First-principles data

TiMnCoGe [F-43m], neutral Ge-on-Co antisite, 32-atom cell by DFT-r2SCAN => average nearest-neighbor outward relaxation at the defect site 0.069 Å, greatest distance moved by any host atom 0.109 Å
Ca6AuAg (1 0 0) surface [No. 139], film thickness 7.8 Å by DFT-HSE06 (remark: doubtful) => near-Fermi-level density of states (DOS, window half-width ≈ 0.2 eV) 0.816 states/eV per atom
Co2BiO6 [No. 162] by HISS => magnetization M 0.1 Bohr magnetons per atom
BaAuP [P-3m1], neutral P vacancy, 54-atom cell by DFT-HSE06 => near-Fermi-level density of states (DOS, window half-width ≈ 0.4 eV) 0.181 states/eV per atom
SrCu2O2 [I41/amd], Rh substituting for Cu, 1 in 12 by TM (remark: doubtful) => net spin magnetisation per cell 1.999 Bohr magnetons, largest local spin magnetic moment μ_spin 1.092 Bohr magnetons
ZrTa2NbN4 [No. 99], tin atom occupying a zirconium lattice site (Sn_Zr), 1/4 substitution by DFT-r2SCAN => near-Fermi-level density of states (DOS, window half-width ≈ 0.4 eV) 0.372 states/eV per atom
YIrBi [P-62m] by MS0 (remark: doubtful: it includes the strain energy of another functional's geometry) => enthalpy of formation -0.7 eV per atom
LaAt3 [No. 63] by rVV10 => reciprocal of the direction-averaged inverse hole effective mass 0.405 m_e, GH 10.55 GPa, aggregate Young's modulus Y (VRH) 27.19 GPa, Poisson's ratio from the Hill-averaged bulk and shear moduli 0.289
Ca2HFBrCl [I212121] by r²SCAN+D3(BJ) (remark: doubtful) => unit-cell edge length c 15.01 Å
TiNiCuAl, film with its surfaces parallel to the (110) planes, t ≈ 8 Å, outermost Al atoms replaced with Pt by DFT-r2SCAN => work function φ 4.7 eV
Ga5AlP2Sb4 [No. 156], cadmium atom occupying an aluminum lattice site (Cd_Al), 1/4 substitution by SCAN+rVV10 => largest local spin magnetic moment μ_spin 0.064 Bohr magnetons
BeCdSe2 [Pna21], (100) surface, 13.5 Å film by DFT-r2SCAN => electron affinity (EA) 3.7 eV
MgCoAs (0 1 0) surface [No. 62], film thickness 7.9 Å by PET-OMat-S (machine-learned potential) => surface energy per unit area 1.0 J/m2
Lu3TeSe2H3 [R32] by DFT-PBEsol => electron effective mass 0.23 m_e
U2PN2 (10-11) surface [No. 164], film thickness 11.6 Å by DFT-PBEsol => work function φ 2.2 eV
AgAlTe2 [No. 14] by PET-OMat-S (machine-learned potential) => GH 14.30 GPa, aggregate Young's modulus Y (VRH) 37.46 GPa, highest phonon frequency at q = 0 for the cell used in the calculation 332.9 1/cm, Poisson's ratio from the Hill-averaged bulk and shear moduli 0.310, longitudinal wave speed cL in a polycrystal 3.148 km/s, transverse wave speed cT in a polycrystalline solid 1.653 km/s
KSb2Se4 [P-1], Br substituting for Se (site 1 of 4), 1 in 16 by vdW-DF-cx (remark: doubtful: it includes the strain energy of another functional's geometry) => energy of substitution -0.3 eV
HfTi4C2N3 (1 1 0) surface [No. 107], film thickness 4.3 Å by DFT-HSE06 => computed band-gap energy 0.0 eV
CaMgP (1 0 0) surface [No. 139], film thickness 8.2 Å by DFT-HSE06 => electron affinity (EA) 3.0 eV
MoVSe4 [No. 51] by PBEsol+DMFT => highest long-lived on-site d-electron moment in the paramagnetic (PM) phase 0.437 Bohr magnetons, maximum instantaneous local moment of a d shell 1.866 Bohr magnetons
RhCo (10-10) surface [No. 164], film thickness 11.3 Å by HISS => magnetization M 1.7 Bohr magnetons per atom
NbAu2Ag (11-20) surface [No. 160], film thickness 8.7 Å by MACE-MPA-0 (machine-learned potential) => surface energy per unit area 1.2 J/m2
Cs2KRhF6 [No. 225] by SevenNet-l3i5 (machine-learned potential) => enthalpy of formation -2.4 eV per atom
Mn2ZnC [No. 194] by DFT-PBEsol => enthalpy of formation -0.1 eV per atom